Calculated properties

- aqueous acid–base equilibrium [NbOF(OH)2(H2O)2] ⇌ H⁺ + [NbOF(OH)3(H2O)]⁻: ωB97M-V/C-PCM//B3LYP-D4 with no outer waters and a literature proton hydration energy (remark: the same calculation in ωB97M-V/SMD missed its lab check) acid dissociation constant (pKa) at 25 °C 4.8
- β-trisilicon tetranitride (space group P6_3/m, No. 176), O substitutional on N adjacent to a B substitutional on Si (O_N–B_Si), charge -1, spin 1/2, on the N site with 3 Si at a mean 1.74 Å, about C1 symmetry, nucleus: Si with 4 N at 1.71 to 1.74 Å, 4.56 Å from the atom with the most spin: HSE06 hybrid DFT (remark: this charge is never the stable one; the isotropic part lacks core polarization) smallest-magnitude principal value of the ²⁹Si hyperfine tensor -41.8 MHz, intermediate-magnitude principal value of the ²⁹Si hyperfine tensor -42.0 MHz, largest-magnitude principal value of the ²⁹Si hyperfine tensor -48.8 MHz
- 4H-carborundum, vacancy on the C sublattice (V_C), 4H polytype, charge +1, spin 1/2, on the quasi-cubic site of C, about Cs symmetry, nucleus: Si with 4 C at 1.88 to 1.90 Å, 3.03 Å from the atom with the most spin, mean of 2 alike: HSE06 hybrid DFT (remark: the isotropic part lacks core polarization) ²⁹Si isotropic hyperfine coupling constant -14.7 MHz, axial spin-dipolar term b of the ²⁹Si A-tensor (A∥ = a_iso + 2b) -1.68 MHz
- bare (0001) face of ruthenium, tetrakis(ethylmethylamido)hafnium adsorbed on a full inhibitor layer of (dimethylamino)trimethylsilane (bound by SiMe3(NMe2) → SiC5H14N* + ½ H2; 1.9 per nm²), slab cell with a surface area of 1.57 nm²: r²SCAN+rVV10 (remark: not checked against measurements) E_ads of the molecule (negative = bound) -0.71 eV
- NH2(ads) on RuSi(110) (CsCl structure type), mixed Ru–Si termination, lateral cell area: 0.97 nm²: rev-vdW-DF2 (remark: at best metastable in rev-vdW-DF2; lies above a mixture of thinner and denser layers in rev-vdW-DF2) work function Φ at 13.4 nm⁻² 3.23 eV, mean atoms-in-molecules (Bader) net charge per adsorbate at 13.4 per square nanometre -0.61 e
- zinc-blende Ge0.5Si0.5, Ni substitutional on Si (Ni_Si): HSE06 hybrid DFT (remark: a further charge may be stable; a charge may not be stable; this method missed its lab check) lowest stable charge state q -2 e
- 2H-aluminium nitride, Mo substitutional on Al (Mo_Al): r²SCAN with HSE06 band edges (remark: such peaks were too low in GaN) PL band maximum ħω_max for radiative capture of a CBM electron in charge state +2 3.04 eV
- an adlayer of SiF on Co/Si-terminated CoSi(100), 1.17 nm² cell: rev-vdW-DF2 (remark: lies above a mixture of thinner and denser layers in rev-vdW-DF2) work function Φ at 13.7 nm⁻² 6.73 eV, mean atoms-in-molecules (Bader) net charge per adsorbate at 13.7 per square nanometre 0.14 e
- amorphous HfO2 with 6.7 OH per nm², reaction Hf(NMe2)4 → HfC8H24N4(H)* (in which the surface's O-H bond parts, with what it took from the surface in brackets; Hf(NMe2)4 = tetrakis(dimethylamido)hafnium) at a full inhibitor layer of bis(dimethylamino)dimethylsilane (bound by SiMe2(NMe2)2 + H* → SiC4H12N* + C2H7N; 1.7 per nm²), 1.19 nm² cell: optB88-vdW//r²SCAN+rVV10 (remark: not checked against measurements; a product has no bond to the surface, and might desorb; one patch of a glass that a learned potential made) ΔE, separated reactants → adsorbed products -0.60 eV
- CH2CH* ⟶ CH2C* + H* at the Si-terminated (011) facet of IrSi (lattice constants b < a < c): harmonic transition-state theory on rev-vdW-DF2 (remark: this method missed its lab check on barriers) lg(k_fwd/s⁻¹) at 200 °C 0.3, lg(k_fwd/s⁻¹) at 300 °C 2.7, lg(k_fwd/s⁻¹) at 400 °C 4.3, log10 kb (s⁻¹ per site, unit coverages) at 300 °C 5.2
- Bi-substituted SiGe (F-43m, Si-site dopant fraction 6.25%, dopant concentration 1.5×10²¹ cm⁻³), ordered alloy phase, periodic dopants in the neutral charge state, lattice vectors of the r2SCAN-relaxed undoped host: r2SCAN meta-GGA (remark: not checked against measurements) change in the Fermi level's height above the CBM on including SOC (rigid bands of the undoped host filled with as many electrons) 0.000 eV
- Re (space group P63/mmc), dissolved Ta: PBEsol on r²SCAN geometries (remark: the same calculation in r2SCAN missed its lab check on differences between solutes) Q_vac (equilibrium, from the most stable site) 4.98 eV
- SiO2 on a Si(001) substrate (model #2), Si dangling bond (backed by three Si, a centre of the Pb family) near the interface, 1.2 Å into the Si from interface 2, total charge 0, reaction: Si-H + H2O → Si-OH + H2: RPBE + transition-state theory with a kT/h prefactor (remark: one path at one site in one model; a route with other bond changes is lower; not checked against measurements) decadic logarithm of the forward rate constant in 1/s, corrected for zero-point energy, at 125 °C -7.1, decadic logarithm of the forward rate constant in 1/s, corrected for zero-point energy, at 400 °C 1.3, log10 kr (s⁻¹, ZPE-corrected, T = 125 °C) -12.4, log10 kr (s⁻¹, ZPE-corrected, T = 400 °C) -1.9
- disilicon dinitride oxide (space group Cmc2_1, No. 36), H at an interstitial site (H_i), total magnetization (μB): 1 for q = 0, 0 for q = -1: DD-r²SCAN (remark: one charge is never the lowest (negative U); one vibration describes it poorly; such values missed their lab check) S (q = 0, from the q = -1 geometry) 49, effective phonon frequency ħΩ for charge state 0 in the 0/-1 configuration coordinate diagram 51 meV, S (q = -1, from the q = 0 geometry) 22, effective phonon frequency ħΩ for charge state -1 in the 0/-1 configuration coordinate diagram 105 meV, emission linewidth at 0 K for hole capture by the -1 charge state 0.66 eV
- Al(acetylacetonate)I2/RhAl(110) (Al/Rh-terminated), acac: acetylacetonate: rev-vdW-DF2 (remark: an adsorbate has partly split; some starts fell apart, so it may be short-lived) nearest-neighbour Al_ads–Rh_surf distance 2.47 angstrom, shortest Al_ads–Al_surf distance 2.97 angstrom, nearest-neighbour I_ads–Rh_surf distance 2.75 angstrom, nearest-neighbour I_ads–Al_surf distance 3.18 angstrom, longest C–C bond in the adsorbed species 1.49 angstrom, aluminum–oxygen bond length in the adsorbate 1.82 angstrom
- the gas-phase dissociation Si(NMe2)2(NEtMe) → Si(NMe2)2 + NEtMe: r²SCAN-D4//ωB97X-D3(BJ) (remark: not checked against measurements) BDE at 0 K 2.00 eV
- gas-phase dissociative ionization e⁻ + Si(vinyl)4 → Si(vinyl)3⁺ + C2H3 + 2 e⁻: CCSD(T)//ωB97X-D3(BJ) (remark: not checked against measurements) thermochemical onset at 0 K 10.20 eV
- an isolated pair of neutral C and S atoms, lowest electronic state found, classical scattering by the repulsive part of the potential, by centre-of-mass energy: scalar-relativistic PBE0 (remark: not checked against measurements) transport cross-section σtr at E = 100 eV 1.96 Å², transport cross-section σtr at E = 300 eV 1.00 Å², transport cross-section σtr at E = 1000 eV 0.407 Å²
- c-elemental silicon, Te substitutional adjacent to a B substitutional (Te_Si–B_Si), charge 0, Cs but nearly C3v symmetry, local vibrational mode: the highest of 2: r2SCAN meta-GGA (remark: a nearby empty level may soften the modes too much) harmonic frequency 651 cm^-1, harmonic mode frequency ω (64-site supercell, Brillouin zone sampled at one point) 660 cm^-1, ω_harm (defect B: ¹¹B → ¹⁰B) 676 cm^-1
- SiH3(NMe2) adsorbed on hydroxylated bixbyite Y2O3(111), with 3.1 bridging OH per nm², not dissociated, surface concentration 0.52E14 cm-2: r²SCAN+rVV10 (remark: not checked against measurements) ΔE_ads (negative means binding) -1.57 eV
- two-atom system of uncharged K and Zn in free space, in the lowest electronic state located: scalar-relativistic r²SCAN energy gap between the two lowest electronic configurations found at 0.4 Å 0.69 eV, energy gap between the two lowest electronic configurations found at 0.5 Å 0.37 eV, energy gap between the two lowest electronic configurations found at 0.6 Å 0.85 eV, energy gap between the two lowest electronic configurations found at 1.2 Å 0.98 eV, energy gap between the two lowest electronic configurations found at 1.3 Å 0.87 eV, energy gap between the two lowest electronic configurations found at 1.4 Å 0.77 eV
- [Ru(CH3N5)(OH)2(H2O)3]⁺(aq), octahedral, doublet, ligand bound by 1 ring N, protonated at ring N; ligand, in any protonation state: 5-aminotetrazolate: B3LYP-D4/C-PCM with no outer waters largest harmonic vibrational wave number ν̃ 3808 cm^-1
- α-cristobalite SiO2(101) surface with 4.9 single silanol groups per nm², surface O atom (bonded to Si, and to Sn of the adsorbate; 0.4 Å below the adsorbate-free surface's top heavy atom) beside the adsorbed product of the step O-Sn(NMe2)3* + H → O-Sn(NMe2)2* + HNMe2 (earlier: Sn(NMe2)4 binds at O-H and loses NMe2 as HNMe2), coverage 0.61 × 10¹⁴ cm⁻²: HSE06 ΔSCF on r²SCAN+rVV10 geometries (remark: its lab check passed, but had no case like this; the product may have lower forms) O 1s core ionization energy (relative to the vacuum level of the surface with no adsorbate, calibrated using one experimental peak) 536.30 eV, EB(O 1s) − EB(substrate O 1s) -1.66 eV
- (01-12) InF3 surface, ligand transfer F* + Hhfac → hfac* + HF, which hands hfac to a top In atom (originally bonded to 6 F), A = 1.17 nm² per surface cell: r²SCAN+rVV10 (remark: not checked against measurements; the product has a lower form) overall reaction energy, separated reactants to separated products 0.44 eV, E_des of the gaseous product 1.21 eV